Computed values

| compound | system | method | remark | result |
|---|---|---|---|---|
| atomic Cl/TiN(100), clean surface | coverage of 0.86 × 10¹⁴ cm⁻² | rev-vdW-DF2 | - | shortest Cl-Ti bond length between adsorbate and surface 2.36 Å |
| AlMe2Cl adsorbed on fluorinated anatase TiO2(101), with 5.2 terminal F and 5.2 bridging F per nm² | adsorbed without dissociation, 0.86/nm² | r2SCAN+rVV10 | a bond of the surface opens | shortest Cl-Ti bond length between adsorbate and surface 2.37 Å; shortest Al-F bond length between adsorbate and surface 1.77 Å; largest change in d(Al–Cl) from the free to the adsorbed molecule 0.274 Å |